Simulation summary

| crystal | symmetry | case | functional | remark | result |
|---|---|---|---|---|---|
| β-Si₃N₄(0001) with 6.0 NH₂/nm² and 6.0 NH/nm² | - | band of the bend of NH bonded to two Si (the 2nd highest in wavenumber of 3 such; 2 modes per cell) at the reacting site after the step N-H* + Si(nPr)Cl3 → N-Si(nPr)Cl2* + HCl, cell area 1.5 nm² | rev-vdW-DF2 | such values missed their lab check in r2SCAN+rVV10; the product may have lower forms | harmonic wavenumber (intensity-weighted mean) 1170 cm-1 |
| (-111) facet of monoclinic HfO₂ hydroxylated to 2.3 terminal and 2.3 bridging OH sites per nm² | - | band of the Hf-O stretch of OH bonded to Hf (mixed with the motion of the slab's own bonds; one mode per cell) at the reacting site before the step O-H* + Ru(EtCp)(dmpd) → O-Ru(EtCp)* + Hdmpd (dmpd = 2,4-dimethylpentadienyl), cell area 1.3 nm² | r2SCAN+rVV10 | such values missed their lab check in r2SCAN+rVV10; less sure, as it couples to atoms that were held | harmonic wavenumber 538 cm-1 |
| bare Mo(110) | - | loss peak (mostly the O-H stretch of OH bonded to three Mo) in the infrared difference spectrum (after less before, reacting groups only, field normal to the surface, 20 cm-1 line width) of the step OH* → O* + H* (earlier: OH is adsorbed alone), 1.1 nm² cell | r2SCAN+rVV10 | such values missed their lab check in r2SCAN+rVV10; the product may have lower forms | harmonic wavenumber 3749 cm-1 |
| zinc-blende GaAs | F-43m | Zn on Ga's site next to interstitial H, charge 0, C3v symmetry, local vibrational mode: the 2nd highest of 2, a bend or wag of H across its bonds to As and Zn, 2-fold degenerate | HSE06 at r2SCAN's lattice | - | harmonic wavenumber (64-site cell, one k-point) 433 cm-1 |
| SiO₂(101) (α-cristobalite, 4.9 single silanols/nm²) | - | band of the antisymmetric Hf-Cl stretch of Cl bonded to Hf (mixed with the torsion of OH bonded to Si; one mode per cell) at the reacting site before the step O-HfCl3* + H2 → O-HfHCl2* + HCl (earlier: HfCl4 binds at O-H and loses Cl as HCl), cell area 1.6 nm² | rev-vdW-DF2 | such values missed their lab check in r2SCAN+rVV10; less sure, as it couples to atoms that were held | harmonic wavenumber 353 cm-1 |
| a-InGaZnO₄ terminated by OH at an areal density of 6.9 nm⁻² | - | band of the bend of OH bonded to Si (one mode per cell) at the reacting site after the step O-SiH2(NEt2)* + H2O → O-SiH2(OH)* + HNEt2 (earlier: SiH2(NEt2)2 binds at O-H and loses NEt2 as HNEt2), cell area 1.2 nm² | r2SCAN+rVV10 | such values missed their lab check in r2SCAN+rVV10; one small patch, and a learned potential made the glass; the product may have lower forms | harmonic wavenumber 1210 cm-1; harmonic wavenumber with D in place of H 879 cm-1 |
| 2H-WSe₂ | - | phosphorus dopant on a selenium site, 2H polytype, at the measured lattice, charge -1, C3v symmetry, local vibrational mode: the highest of 2 | r²SCAN | - | harmonic wavenumber 386 cm-1 |
| alpha-quartz GeO₂ | P3₁21, no. 152 | hydrogen-vacancy pair (Hᵢ–V_{Ge}), charge 0, C1 symmetry, local vibrational mode: the 2nd highest of 4, mostly of atoms other than the defect's H and O, in a phonon gap | HSE06 at r2SCAN's lattice | its lab check passed, but had no case like this | harmonic wavenumber 777 cm-1 |
| clean Si(001)-2×1 | - | band of the scissor of NH2 bonded to Ge (one mode per cell) at the reacting site after the step NH3(g) → NH2* + H* (at neighbouring atoms of two dimers in one row (bare Ge and bare Ge)), 2.4 nm² cell | PBEsol | the product may have lower forms | harmonic wavenumber 1488 cm-1 |
| bare iridium (111) substrate | - | band of the umbrella of CH3 bonded to C (2 modes per cell) at the reacting site after the step ZnEt* → Zn* + Et* (earlier: ZnEt2 dissociates at its bond to Et), cell area 1.0 nm² | r2SCAN+rVV10 | such values missed their lab check in r2SCAN+rVV10; noisy force constants; the product may have lower forms | harmonic wavenumber (intensity-weighted mean) 1369 cm-1 |
| bixbyite In₂O₃ | - | oxygen-gallium pair (Oᵢ–Ga_{In}), charge +1, C1 symmetry, local vibrational mode: the only one, mainly a stretch of O-O | PBEsol at r2SCAN's lattice | its lab check passed, but had no case like this | harmonic wavenumber 1010 cm-1 |
| bare Ru(0001) | - | band of the antisymmetric Ru-O stretch of O bonded to three Ru (2 modes per cell) at the reacting site after the step OMe* → O* + CH3* (earlier: OMe is adsorbed alone), 1.0 nm² cell | PBEsol | such values missed their lab check in r2SCAN+rVV10; the product may have lower forms | harmonic wavenumber (intensity-weighted mean) 428 cm-1 |
| zinc blende ZnSe | - | hydrogen-chlorine pair (Hᵢ–Cl_{Se}), charge 0, C2v symmetry, local vibrational mode: the highest of 4, an asymmetric Zn-H-Zn stretch | HSE06 at r2SCAN's lattice | rough, as the stretch pulls hard on its neighbours | harmonic wavenumber (64-site cell, one k-point) 1624 cm-1 |
| hexagonal GaN | - | nitrogen-boron pair (Nᵢ–B_{Ga}), charge 0, Cs symmetry, local vibrational mode: the 3rd highest of 10 | HSE06 at r2SCAN's lattice | - | harmonic wavenumber 809 cm-1 |
| cubic Sc₂O₃ | - | vacancy-nitrogen pair (V_{Sc}–N_{O}), charge -3, C1 symmetry, further mode above the host's phonon bands: the 2nd highest of 2 calculated, largest on an O with 3 Sc as neighbours | r²SCAN | the defect has a further local mode, which wasn't calculated | harmonic wavenumber 730 cm-1 |
| HfZrO4 | Pc | Ta on Hf's site next to interstitial H, polar orthorhombic phase, Hf and Zr in alternate (001) planes, charge -1, C1 symmetry, local vibrational mode: the highest of 3, mainly a stretch of Ta-H | r²SCAN | - | harmonic wavenumber 1659 cm-1; harmonic wavenumber (D in place of the defect's H) 1182 cm-1 |
| zinc blende BN | - | hydrogen-silicon pair (Hᵢ–Si_{B}), charge 0, C3v symmetry, local vibrational mode: the highest of 2, mainly a stretch of Si-H | HSE06 at r2SCAN's lattice | - | harmonic wavenumber 2715 cm-1 |
| NH₂/H-terminated AlN(10-10) (one NH₂ on each surface Al, one H on each surface N) | - | band of the rock of NH2 bonded to Al and Mo (one mode per cell) at the reacting site after the step N-H* + MoO2Cl2 → N-MoO2Cl* + HCl, cell area 0.9 nm² | r2SCAN+rVV10 | the product may have lower forms; less sure, as it couples to atoms that were held | harmonic wavenumber 608 cm-1 |
| hydroxylated MgO(111), with 13.1 bridging OH per nm² | - | band of the rock of CH3 bonded to N (the 2nd highest in wavenumber of 3 such; 3 modes per cell) at the reacting site after the step O-H* + Hf(NMe2)4 → O-Hf(NMe2)3* + HNMe2, 0.9 nm² cell | PBEsol | such values missed their lab check in r2SCAN+rVV10; the product may have lower forms | harmonic wavenumber (intensity-weighted mean) 1101 cm-1 |
| bare α-Al₂O₃(0001) slab | - | band of the symmetric Mo-F stretch of F bonded to Mo (mixed with the Al-O stretch of O bonded to three Al and Mo; one mode per cell) at the reacting site after the step MoF6 → MoF5* + F*, cell area 1.4 nm² | r2SCAN+rVV10 | such values missed their lab check in r2SCAN+rVV10; the product may have lower forms; less sure, as it couples to atoms that were held | harmonic wavenumber 709 cm-1 |
| fluorite CaF₂ | - | hydrogen-yttrium pair (Hᵢ–Y_{Ca}), charge 0, C4v symmetry, local vibrational mode: the 2nd highest of 3, 2-fold degenerate | r²SCAN | - | harmonic wavenumber 1014 cm-1; harmonic wavenumber (from the fewer displacements used to compare functionals) 1019 cm-1; harmonic wavenumber (D in place of the defect's H) 735 cm-1 |
| bare W(110) | - | band of the C-C stretch of CH bonded to two C and W (the 2nd highest in wavenumber of 3 such; one mode per cell) at the reacting site after the step aniline → NHPh* + H* (aniline dissociates at a bond to H), 1.1 nm² cell | PBEsol | such values missed their lab check in r2SCAN+rVV10; the product may have lower forms | harmonic wavenumber 1273 cm-1 |
| hexagonal La₂O₃ | - | oxygen-yttrium pair (Oᵢ–Y_{La}), charge +2, at a 4-fold site of O, C1 symmetry, local vibrational mode: the highest of 2 | PBEsol at r2SCAN's lattice | its lab check passed, but had no case like this; the structure may be metastable in r2SCAN | harmonic wavenumber 905 cm-1 |
| 4H-SiC | P6₃mc, no. 186 | fluorine-magnesium pair (Fᵢ–Mg_{Si}), 4H polytype, charge -1, C1 but nearly Cs symmetry, local vibrational mode: the 4th highest of 6 found about its light atoms, mostly of atoms other than the defect's F and Mg | r²SCAN | the structure changed as it relaxed; further local modes may be missing; may lie within the host's longitudinal optical band | harmonic wavenumber 974 cm-1 |